N_O substitutional defect near the SiO2/Al0.25Ga0.75N interface, polar-face model, 2.2 Å into the amorphous SiO2 from interface 1, the metal face, (0001), of Al0.25Ga0.75N against SiO2, at a site bonded to 2 Si
functional: HSE06
remark: one site in one model; this method missed its lab check
Fermi contact coupling of 14N at the atom carrying the most spin, charge state 0: 28.1 MHz

an O vacancy with added N near the interface of amorphous SiO2 on amorphous InGaZnO4, 5.6 Å into the amorphous SiO2 from interface 1
functional: HSE06
remark: one site in one model; this method missed its lab check
Fermi contact coupling of 14N at the atom carrying the most spin, charge state +2: 40.1 MHz